Simulation summary

[HSEsol] BaMn2Pb2 (space group I4/mmm), on the lattice of BaMn2Sn2: theoretical electronic band gap = 0.00 eV
[HSE] CuFeBr2I2 (space group P1), +2% biaxial strain in the (010) plane, other dimensions held (remark: doubtful): CBM effective mass = 8.37 mₑ
[BLYP] PbCl2-type CdF2, +1% biaxial strain in the (010) plane (remark: doubtful): reciprocal of the direction-averaged inverse hole effective mass = 5.804 mₑ
[GGA-PBEsol] RhPS (space group Pmn2_1): atomic volume = 15.2 A^3/atom
[GFN1-xTB (tight binding)] GeC (space group P3m1), at 5 GPa: atomic volume = 12.1 A^3/atom
[r²SCAN] Cs4Ca4AsPSb2 (space group Ama2) (remark: doubtful): reciprocal of the direction-averaged inverse hole effective mass = 3.702 mₑ
[r²SCAN] Al4GeO4 (space group Cmc2_1): strong-absorption onset (α = 10 μm⁻¹) = 4.105 eV, 589 nm reflectivity = 12.81 %, refractive index n (λ = 589 nm) = 2.115, imaginary part of the refractive index at 589 nm = 0.000, refractive index n (λ = 193 nm) = 1.756, imaginary part of the refractive index at 193 nm = 1.182
[rev-vdW-DF2] Cl (space group Cmce), at 6 GPa (remark: doubtful): reciprocal of the direction-averaged inverse hole effective mass = 0.607 mₑ
[r²SCAN+SOC] Ti6Nb3FeRu2 (space group Cmmm): mean density of states in a window of roughly ±0.4 eV centred on EF = 0.799 states/eV per atom
[SOGGA] La2PdAuAg4 (space group P1): theoretical electronic band gap = 0.00 eV
[GGA-PBEsol] CrFe5Al2 (space group I4/mmm), -1.2% uniaxial strain along [001]: atomic volume = 10.9 A^3/atom
[HSE] Ni2Cu3 (space group Immm), +1% biaxial strain in the (100) plane: net spin moment = 0.35 μB per atom
[GGA-PBEsol] K2NaYCl6 (space group R-3), -3% biaxial strain in the (0001) plane: atomic volume = 27.7 A^3/atom
[DFT-LDA] TaPd2Cu (space group I4/mmm): atomic volume = 13.9 A^3/atom
[HSE06+BSE] NO2 (space group P-1), at 1.5 GPa: lowest direct exciton binding energy = 3.578 eV
[MACE-MPA-0 (machine-learned potential)] CdHgZn3Te5 (space group R3m) (remark: without LO-TO splitting): highest optical phonon frequency at Γ = 175 1/cm
[GGA-PBEsol] TaNb4N5 (space group R-3m), at 4.5 GPa: mean density of states in a window of roughly ±0.2 eV centred on EF = 0.450 states/eV per atom
[HSE06+D3] C2H12Ga2N2 (space group P2_1/c), +0.75% shear strain between [001] and [010]: mean nearest-neighbour distance = 1.228 Å, d_min(Ga–first shell) = 1.569 Å, maximum distance from Ga to its first-shell neighbors = 1.584 Å
[GGA-PBEsol] Ag4PbGeS6 (space group Cm), at 8 GPa: theoretical density = 6.814 g cm⁻³, mean nearest-neighbour distance = 2.344 Å, Pb-site bond length averaged over the 4 nearest neighbours = 2.851 Å
[MACE-MPA-0 (machine-learned potential)] SnMnCrO6 (space group P312): C44 = 95.97 GPa, isotropic Poisson ratio (VRH) = 0.281, vL (polycrystal) = 7.215 km s⁻¹, polycrystalline shear wave velocity = 3.983 km s⁻¹, θD from elastic constants = 600.9 K
[GGA-PBEsol] BaCaHf2O6 (space group Fm-3m): theoretical minimum direct band gap = 3.667 eV
[r²SCAN+SOC] Ru5Pt4 (space group I4/mmm): theoretical electronic band gap = 0.00 eV
[HSE] Co4PtNi (space group P-6m2): net spin moment = 1.62 μB per atom
[GGA-PBEsol] In2Ga2P3As (space group Pm), +1.5% biaxial strain in the (001) plane: atomic volume = 23.9 A^3/atom